DFT results

cubic BaTiO3 (space group Pm-3m, #221) / DFT-PBE / shear modulus (Hill average): 110.6 GPa / Young's modulus (Hill average): 270.8 GPa / elastic constant C11: 285.3 GPa / elastic constant C12: 102.5 GPa / elastic constant C44: 125.7 GPa; vs lab value: Young's modulus 120 GPa (cubic, ceramic, above Tc), C11 214 GPa (cubic), C12 140 GPa (cubic), C44 119 GPa (cubic); BaTiO3 (P4mm): shear modulus 38 GPa (ceramic, 298 K, about 99% dense, ultrasonic)
CrFePtNi (space group Pmm2, #25) / DFT (LDA) / net magnetic moment: 0.00 μB/atom